First-principles data

We ran MACE-MPA-0 (machine-learned potential) on CsGaCl3 [No. 221] and found that its Voigt–Reuss–Hill shear modulus is 12.67 GPa, its Young's modulus E in the Hill approximation is 33.57 GPa, its elastic constant C11 is 46.57 GPa, its elastic constant C12 is 24.50 GPa, its elastic constant C44 is 13.90 GPa and its polycrystalline Poisson's ratio ν (Hill average) is 0.324.